First-principles data

Calculations on the recoil ejection of HfF from the surface of initially bare amorphous HfO2, then modified (O replaced by 2 F: 10.0 per nm²) (kick along the outward normal to the group HfF as a whole with ligands that it shared with its neighbours, which has 3 Hf-O, 2 Hf-F and 1 F-Hf bonds to the surface and whose Hf lies 3.39 Å below the highest atom, 1.19 nm² cell at 0 K) with RPBE on r2SCAN geometries (remark: not checked against measurements; a learned potential made the glass) yield an energy to remove a neutral HfF fragment to infinity without any relaxation of 17.94 eV.